formula, space group, method, calculated least direct gap by G0W0 with spin-orbit coupling [eV], calculated excess of the least direct gap over the band gap by G0W0 with spin-orbit coupling [eV]
Pb2Ti3O8, C2/m, G0W0@r²SCAN (with r²SCAN's spin-orbit coupling added), 3.46, 0.20
Mg2CdSe3, Cc, G0W0@r²SCAN (with r²SCAN's spin-orbit coupling added), 3.43, 0.00
V3RbO8, P2_1/m, G0W0@r²SCAN (with r²SCAN's spin-orbit coupling added), 3.80, 0.15
ordered Mg0.5Zn0.5Se, Pmn2_1, G0W0@r²SCAN (with r²SCAN's spin-orbit coupling added), 3.38, 0.00
diopside (MgCaSi2O6), C2/c, G0W0@r²SCAN, 8.52, 0.00
ZrMgO3, R3c, G0W0@r²SCAN (with r²SCAN's spin-orbit coupling added), 7.21, 0.00
InBiSe3, Pnma, G0W0@r²SCAN (with r²SCAN's spin-orbit coupling added), 1.58, 0.21
ilmenite SnZnO3, -, G0W0@r²SCAN (with r²SCAN's spin-orbit coupling added), 3.84, 0.10
Ti2NaSbO6, P4mm, G0W0@r²SCAN (with r²SCAN's spin-orbit coupling added), 4.87, 0.99
half-Heusler MgLiAs, -, G0W0@r²SCAN (with r²SCAN's spin-orbit coupling added), 3.00, 0.55
Au3K7O2, I4/mmm, G0W0@r²SCAN (with r²SCAN's spin-orbit coupling added), 1.86, 0.05
Rb2Pb2Ge2O7, P-3m1, G0W0@r²SCAN (with r²SCAN's spin-orbit coupling added), 5.30, 0.16